Simulation summary

| Formula | Case | Theory | Remark | Result |
|---|---|---|---|---|
| GaP | N_P defect, neutral defects at 1e20 cm⁻³ | r2SCAN + T-matrix and Boltzmann transport | this method missed its lab check | reduction of the lattice thermal conductivity at 300 K 23 %; added thermal resistivity at 300 K 2.9 m K/kW |
| gas-phase ligand-exchange reaction RhCl₃ + BH₃ → RhHCl₂ + BH₂Cl | - | r2SCAN-D4//ωB97X-D3(BJ) | not checked against measurements; a ground state's spin is unsure | reaction enthalpy at 298 K -125.0 kJ/mol |